At the transition-state theory on ωB97M-V//r2SCAN+rVV10 level, the reaction O-H* + Ru(tmm)(CO)3 → O-Ru(CO)3(tmm·H)* (Ru(tmm)(CO)3 = tricarbonyl(trimethylenemethane)ruthenium) at a full inhibitor layer of acetylacetone (enol) (bound by Hacac + OH* → C5H7O2* + H2O; 2.0 per nm²) on amorphous TiO2 surface with an OH density of 4.1 nm⁻² (1.46 nm² supercell, gas pressure 10 Pa) (remark: not checked against measurements; from a constrained structure, not a true saddle; one patch of a glass that a learned potential made; with estimated vibrations) shows a Arrhenius activation energy of the reaction from the adsorbed state (250 °C) of 1.58 eV, a log10 of the rate constant of the reaction from the adsorbed state in s⁻¹ (250 °C) of -2.5, a log10 of the reverse rate constant in s⁻¹ (250 °C) of 2.5 and a log10 of the forward rate per site in s⁻¹, ignoring the reverse reaction (250 °C) of -8.5.
At the transition-state theory on HSE06-D3(BJ)//r2SCAN+rVV10 level, the reaction Si-H* + SiH3Cl → Si-Cl* + SiH4 on Si(100)-2×1:H, with a single H on every dimer atom (1.18 nm² supercell, gas pressure 10 Pa) (remark: r2SCAN+rVV10 missed its lab check on sticking probabilities) shows a Arrhenius activation energy of the reaction from the adsorbed state (250 °C) of 1.70 eV, a log10 of the rate constant of the reaction from the adsorbed state in s⁻¹ (250 °C) of -3.5, a log10 of the reverse rate constant in s⁻¹ (250 °C) of -4.1 and a log10 of the reaction probability per collision (250 °C) of -16.2.
At the transition-state theory on HSE06-D3(BJ)//r2SCAN+rVV10 level, the reaction Ru(chd)(CO)3 → Ru(chd)(CO)2* + CO (Ru(chd)(CO)3 = tricarbonyl(1,3-cyclohexadiene)ruthenium) at a full inhibitor layer of acetic acid (bound by AcOH + OH* → C2H3O2* + H2O; 0.7 per nm²) on methylated amorphous SiO2 as a model for SiOCH, with 2.8 Si–CH3 nm⁻² and 1.4 OH nm⁻² (1.45 nm² supercell, gas pressure 10 Pa) (remark: not checked against measurements; an unconfirmed saddle; one patch of a glass that a learned potential made; the slab may have a lower form; with estimated vibrations) shows a Arrhenius activation energy of the reaction from the adsorbed state (250 °C) of 1.58 eV, a log10 of the rate constant of the reaction from the adsorbed state in s⁻¹ (250 °C) of -1.4, a log10 of the reverse rate constant in s⁻¹ (250 °C) of 10.6 and a log10 of the reaction probability per collision (250 °C) of -14.2.
At the transition-state theory on HSE06-D3(BJ)//r2SCAN+rVV10 level, the reaction C4H12NOSi* + H2O → C4H13NOSi + OH* at a full inhibitor layer of bis(dimethylamino)dimethylsilane (bound by SiMe2(NMe2)2 + H* → SiC4H12N* + C2H7N; 1.4 per nm²) on Cu2O(100) with bridging OH at an areal density of 5.6/nm², standing in for copper's native oxide (1.43 nm² supercell, gas pressure 10 Pa) (remark: r2SCAN+rVV10 missed its lab check on layers' densities and losses; the saddle may be that of another motion) shows a Arrhenius activation energy of the reaction from the adsorbed state (250 °C) of 1.85 eV, a log10 of the rate constant of the reaction from the adsorbed state in s⁻¹ (250 °C) of -4.5, a log10 of the reverse rate constant in s⁻¹ (250 °C) of 12.4 and a log10 of the reaction probability per collision (250 °C) of -16.4.
At the transition-state theory on r2SCAN+rVV10 level, the reaction O-H* + Hf(NO3)4 → O-Hf(NO3)3* + HNO3 on amorphous MoO3 slab with a surface OH density of 4.1 per nm², modeling the native oxide on molybdenum (1.46 nm² supercell, gas pressure 10 Pa) (remark: this method missed its lab check on sticking probabilities; one patch of a glass that a learned potential made) shows a Arrhenius activation energy of the reaction from the adsorbed state (250 °C) of 0.47 eV, a log10 of the prefactor of the reaction from the adsorbed state in s⁻¹ (250 °C) of 14.1, a log10 of the rate constant of the reaction from the adsorbed state in s⁻¹ (250 °C) of 9.6 and a log10 of the reaction probability per collision (250 °C) of -0.1.
According to transition-state theory on optB88-vdW//r2SCAN+rVV10, the reaction N-H* + MoO2Cl2 → N-MoO2Cl* + HCl at a full inhibitor layer of butanoic acid (bound by nPrCOOH + NH2* → C4H7O2* + NH3; 4.3 per nm²) on amorphous Si3N4 surface with 4.3 NH2 nm⁻² and 4.3 NH nm⁻² (1.16 nm² supercell, gas pressure 10 Pa) (remark: not checked against measurements; its edge-sharing tetrahedra may be unusually reactive; one patch of a glass that a learned potential made; the slab has a lower form; with estimated vibrations) has a Arrhenius activation energy of the reaction from the adsorbed state (400 °C) of 1.51 eV, a log10 of the rate constant of the reaction from the adsorbed state in s⁻¹ (400 °C) of 1.9, a log10 of the reverse rate constant in s⁻¹ (400 °C) of 7.4, a Arrhenius activation energy of desorption of the gaseous product (400 °C) of 0.50 eV, a log10 of the rate constant of desorption of the gaseous product in s⁻¹ (400 °C) of 11.6 and a log10 of the reaction probability per collision (400 °C) of -8.3.
At the transition-state theory on rev-vdW-DF2//r2SCAN+rVV10 level, the reaction O-H* + Hf(NMe2)4 → O-Hf(NMe2)3* + HNMe2 (Hf(NMe2)4 = tetrakis(dimethylamido)hafnium) at a full inhibitor layer of (dimethylamino)trimethylsilane (bound by SiMe3(NMe2) + H* → SiC3H9* + C2H7N; 3.0 per nm²) on hydroxylated monoclinic ZrO2 (-111) surface with a bridging OH density of 4.5 nm⁻² (1.33 nm² supercell, gas pressure 10 Pa) (remark: not checked against measurements; from a constrained structure, not a true saddle; with estimated vibrations) shows a Arrhenius activation energy of the reaction from the adsorbed state (250 °C) of 4.06 eV, a log10 of the rate constant of the reaction from the adsorbed state in s⁻¹ (250 °C) of -32.1 and a log10 of the reaction probability per collision (250 °C) of -46.3.
At the transition-state theory on r2SCAN+rVV10 level, the reaction O-H* + MoO2Cl2 → O-MoO2Cl* + HCl at a full inhibitor layer of HCOOH (bound by HCOOH + OH* → CHO2* + H2O; 4.5 per nm²), less one molecule per cell, on amorphous Al2O3 surface with an OH density of 7.2 nm⁻² (1.11 nm² supercell, gas pressure 10 Pa) (remark: not checked against measurements; an unconfirmed saddle; one patch of a glass that a learned potential made; the slab has a lower form; with estimated vibrations) shows a Arrhenius activation energy of the reaction from the adsorbed state (400 °C) of 1.10 eV, a log10 of the prefactor of the reaction from the adsorbed state in s⁻¹ (400 °C) of 13.2, a log10 of the rate constant of the reaction from the adsorbed state in s⁻¹ (400 °C) of 5.0, a log10 of the reverse rate constant in s⁻¹ (400 °C) of 10.0 and a log10 of the reaction probability per collision (400 °C) of -6.6.
According to transition-state theory on optB88-vdW//r2SCAN+rVV10, the reaction [C2H3O2]* + MoF6 → F* + [C2H3O2]MoF5* at a full inhibitor layer of acetic acid (bound by AcOH → C2H3O2* + ½ H2; 5.6 per nm²), less one molecule per cell, on bare TiN(100) slab (1.78 nm² supercell, gas pressure 10 Pa) (remark: not checked against measurements; with estimated vibrations) has a Arrhenius activation energy of the reaction from the adsorbed state (400 °C) of 2.05 eV, a log10 of the rate constant of the reaction from the adsorbed state in s⁻¹ (400 °C) of -2.1 and a log10 of the forward rate per site in s⁻¹, ignoring the reverse reaction (400 °C) of -2.1.
According to transition-state theory on rev-vdW-DF2//r2SCAN+rVV10, the reaction C4H12NOSi* + H2O → C4H13NOSi + OH* at a full inhibitor layer of bis(dimethylamino)dimethylsilane (bound by SiMe2(NMe2)2 + H* → SiC4H12N* + C2H7N; 3.1 per nm²) on amorphous Ta2O5 surface with an OH density of 4.7 nm⁻² (1.27 nm² supercell, gas pressure 10 Pa) (remark: r2SCAN+rVV10 missed its lab check on layers' densities and losses; a lower path may exist; one patch of a glass that a learned potential made; the products lie above the transition state; the slab has a lower form) has a Arrhenius activation energy of the reaction from the adsorbed state (250 °C) of 0.62 eV, a log10 of the rate constant of the reaction from the adsorbed state in s⁻¹ (250 °C) of 6.8 and a log10 of the reaction probability per collision (250 °C) of -6.3.
According to transition-state theory on r2SCAN+rVV10, the reaction SiPh(OMe)3 → C9H13O3Si* + H* (by C-H scission; SiPh(OMe)3 = trimethoxy(phenyl)silane) on clean Mo(110) (1.12 nm² supercell, gas pressure 10 Pa) (remark: this method missed its lab check on sticking probabilities; crowded by its periodic images; with estimated vibrations) has a Arrhenius activation energy of the reaction from the adsorbed state (250 °C) of 0.77 eV, a log10 of the prefactor of the reaction from the adsorbed state in s⁻¹ (250 °C) of 12.2, a log10 of the rate constant of the reaction from the adsorbed state in s⁻¹ (250 °C) of 4.7, a log10 of the reverse rate constant in s⁻¹ (250 °C) of -1.3 and a log10 of the reaction probability per collision (250 °C) of 0.0.
At the transition-state theory on rev-vdW-DF2//r2SCAN+rVV10 level, the reaction O-H* + SiPh(OMe)3 → O-SiPh(OMe)2* + MeOH (SiPh(OMe)3 = trimethoxy(phenyl)silane) on amorphous HfO2 with 6.7 OH per nm² (1.19 nm² cell, gas at 10 Pa) (remark: this method missed its lab check on sticking probabilities; includes a surface proton's move; one patch of a glass that a learned potential made; the saddle covers only part of the step) shows a Arrhenius activation energy of the reaction from the adsorbed state (250 °C) of 0.63 eV and a log10 of the rate constant of the reaction from the adsorbed state in s⁻¹ (250 °C) of 7.0.
According to transition-state theory on optB88-vdW//r2SCAN+rVV10, the reaction HfCp(NMe2)3 → C11H22HfN3* + H* (by C-H scission; HfCp(NMe2)3 = (cyclopentadienyl)tris(dimethylamido)hafnium) at a full inhibitor layer of bis(dimethylamino)dimethylsilane (bound by SiMe2(NMe2)2 → SiC4H12N* + C2H6N*; 1.3 per nm²) on bare W(110) (1.48 nm² cell, gas at 10 Pa) (remark: not checked against measurements; the inhibitors move aside, over an unknown barrier; with estimated vibrations) has a Arrhenius activation energy of the reaction from the adsorbed state (250 °C) of 1.37 eV, a log10 of the rate constant of the reaction from the adsorbed state in s⁻¹ (250 °C) of -5.0, a log10 of the reverse rate constant in s⁻¹ (250 °C) of 5.2 and a log10 of the reaction probability per collision (250 °C) of -16.5.
At the transition-state theory on r2SCAN+rVV10 level, the reaction [C4H10O3P]H* + Hf(NEtMe)4 → [C4H10O3P]Hf(NEtMe)3* + HNEtMe (Hf(NEtMe)4 = tetrakis(ethylmethylamido)hafnium) at a full inhibitor layer of butylphosphonic acid (bound by BuPO3H2 → PC4H10O3* + ½ H2; 5.7 per nm²) on clean Ru(0001) (1.57 nm² supercell, gas pressure 10 Pa) (remark: not checked against measurements; a lower path may exist; from a constrained structure, not a true saddle; the reference layer relaxed to a lower form; with estimated vibrations) shows a Arrhenius activation energy of the reaction from the adsorbed state (250 °C) of 6.78 eV, a log10 of the prefactor of the reaction from the adsorbed state in s⁻¹ (250 °C) of 9.7, a log10 of the rate constant of the reaction from the adsorbed state in s⁻¹ (250 °C) of -55.5 and a log10 of the reaction probability per collision (250 °C) of -69.5.
At the transition-state theory on rev-vdW-DF2//r2SCAN+rVV10 level, the reaction RuCp2 → C10H9Ru* + H* (by C-H scission; RuCp2 = bis(cyclopentadienyl)ruthenium) at a full inhibitor layer of 3-hexyne (bound by hexyne → C6H9* + ½ H2; 2.7 per nm²) on clean Cu(111) (1.48 nm² supercell, gas pressure 10 Pa) (remark: not checked against measurements; an unconfirmed saddle; the inhibitors move aside, over an unknown barrier; with estimated vibrations) shows a Arrhenius activation energy of the reaction from the adsorbed state (250 °C) of 1.94 eV, a log10 of the rate constant of the reaction from the adsorbed state in s⁻¹ (250 °C) of -6.0, a log10 of the reverse rate constant in s⁻¹ (250 °C) of 5.1 and a log10 of the reaction probability per collision (250 °C) of -18.5.